{"compound": "RbAs", "space_group": "P212121", "method": "DFT-r2SCAN", "E_form [eV per atom]": -0.57}
{"compound": "K2GeSi3O9", "space_group": "P63/m", "method": "DFT-r2SCAN", "E_form [eV per atom]": -2.66}
{"compound": "Li2In3", "space_group": "I4/mmm", "method": "DFT-r2SCAN", "E_form [eV per atom]": -0.27}
{"compound": "Ni2TlIn2", "space_group": "P-3m1", "method": "DFT-r2SCAN", "E_form [eV per atom]": -0.05}